DFT results

Within r²SCAN+rVV10, a free-standing (-111) film of 6 cation layers cut from monoclinic (P21/c) Hf0.5Zr0.5O2 (Hf and Zr in alternate planes, bare, doped with 1 Ca for Hf and 1 O vacancy per 44 Å² cell, dopants in the middle layers) (remark: not checked against measurements) is found to have an effective coordination number averaged over Ca sites of 5.9, an average Ca bond length of 2.284 Å, an average atoms-in-molecules (AIM) charge on calcium of 1.58 e, a shortest Ca–vacancy distance d(Ca–V_O) of 1.96 Å and a mean change in the vectors of bonds distant from the dopant sites of 0.05 Å.